Computed values

a photodiode's simulation (drift-diffusion, with HSE06's gap and AMSET on r2SCAN's bands) run on CsDyO2 (space group #194) finished: photodiode f_3dB = 6.92 GHz, η × f_3dB = 6.92 GHz, saturation photocurrent density = 1239.9 A/cm², QE (λ = 213 nm) = 100 %
strained cells' stresses (r2SCAN) run on AgZnInTe3 (space group #8) finished: longitudinal modulus used as AMSET input = 66 GPa